DFT results

Within DFT-HSE06, a vacancy on the Ge site near the interface of SiO2 and relaxed Si0.25Ge0.75 (001) (3.3 Å into the Si0.25Ge0.75 from interface 2, at a site bonded to 3 Ge + 1 Si) (remark: one site in one model; a nearby site is lower; a lower state of another sort isn't counted; this method missed its lab check) is found to have a vertical level above valence band of Si0.25Ge0.75 (charge 0 to -1) of 0.25 eV, a relaxation energy after the vertical transition (charge 0 to -1) of 0.13 eV, a vertical level above valence band of Si0.25Ge0.75 (charge -1 to 0) of 0.02 eV, a relaxation energy after the vertical transition (charge -1 to 0) of 0.10 eV and a mass-weighted displacement ΔQ between the charge states (0/-1) of 2.7 amu^½ Å.